Rh(CH2CHCH2)(CO)2* + O* → Rh(CO)2* + CH2CH(CH2)O* on Rh(100) by harmonic transition-state theory on RPBE//rev-vdW-DF2 (remark: the saddle is only one stage's, and another may be higher; a much lower path may exist; DFT didn't follow the whole path) → log₁₀(k1/s⁻¹), forward step, per site with θ = 1 for each adsorbed reactant, T = 200 °C -0.3, log₁₀(k1/s⁻¹), forward step, per site with θ = 1 for each adsorbed reactant, T = 300 °C 2.0, log₁₀(k1/s⁻¹), forward step, per site with θ = 1 for each adsorbed reactant, T = 400 °C 3.6, log10(k_rev/s⁻¹) at 300 °C, per site at unit coverages 4.2